Q: What does TM give for trigonal Pt7Au2(0001) surface (P-31m, no. 162) (13.7 Å slab) (remark: doubtful: it includes the strain energy of another functional's geometry)?
A: The surface energy per unit area is 2.0 J/m2.

Q: What does DFT (PBEsol) give for rhombohedral CdZnSe2(11-20) surface (R3m, no. 160) (8.3 Å slab)?
A: The surface energy per unit area is 0.3 J/m2.

Q: What does HSE06 hybrid DFT give for hexagonal HfMoAs(10-10) surface (P-62m, no. 189) (18.3 Å slab) (remark: doubtful: it includes the strain energy of another functional's geometry)?
A: The surface energy per unit area is 2.2 J/m2.

Task: estimate the MS0 result for rhombohedral SrPbSe2(11-20) surface (R-3m, no. 166) (8.7 Å slab) (remark: doubtful: it includes the strain energy of another functional's geometry).
Answer: surface energy per unit area 0.5 J/m2